Computed values

1. sinoite (disilicon dinitride oxide), C_{N}, charge 0, spin 1/2, about C1 symmetry, nucleus: N with 3 Si at 1.72 to 1.73 Å, 2.82 Å from the atom with the most spin: PBEsol on HSE06 geometries ¹⁴N isotropic hyperfine coupling constant 6.76 MHz, nitrogen-14 anisotropic hyperfine parameter (A∥ − a)/2 2.00 MHz, CQ(¹⁴N) -1.97 MHz, Voronoi atomic spin population ρ 0.039 electrons
2. beta-trisilicon tetranitride (space group #176), P_{Si}, charge 0, spin 1/2, about C1 symmetry, nucleus: N with 1 P at 1.69 Å and 2 Si at 1.74 to 1.75 Å, 1.69 Å from the atom with the most spin: HSE06 hybrid DFT (remark: this charge is never the stable one) ¹⁴N isotropic hyperfine coupling constant 23.4 MHz, nitrogen-14 anisotropic hyperfine parameter (A∥ − a)/2 2.76 MHz, CQ(¹⁴N) -3.21 MHz, asymmetry parameter η 0.53, Voronoi atomic spin population ρ 0.069 electrons, site-projected net spin of s character (PAW sphere) 0.007 electrons
3. wurtzite aluminium nitride (space group #186), O_{i}, charge -1, spin 1/2, about Cs symmetry, nucleus: N with 4 Al at 1.84 to 1.96 Å, 2.41 Å from the atom with the most spin: PBEsol on HSE06 geometries (remark: this charge is never the stable one) ¹⁴N isotropic hyperfine coupling constant 21.8 MHz, nitrogen-14 anisotropic hyperfine parameter (A∥ − a)/2 6.15 MHz, CQ(¹⁴N) 0.38 MHz, Voronoi atomic spin population ρ 0.122 electrons
4. wurtzite gallium mononitride (space group #186), P_{N}-Va_{N} associate, charge 0, spin 1/2, about Cs symmetry, nucleus: N with 4 Ga at 1.93 to 1.97 Å, 4.69 Å from the atom with the most spin: PBEsol on HSE06 geometries ¹⁴N isotropic hyperfine coupling constant 27.1 MHz, nitrogen-14 anisotropic hyperfine parameter (A∥ − a)/2 3.35 MHz, CQ(¹⁴N) -0.17 MHz, Voronoi atomic spin population ρ 0.074 electrons